compound  space group  method  compression modulus [GPa]
La4SiAsS2  P2/m  r²SCAN+rVV10  73
ZrSc$_{5}$  P-62m  r2SCAN  62
InZn$_{3}$CuS$_{5}$  P1  r2SCAN  76
Cu$_{6}$PdGe  P-6m2  r2SCAN  158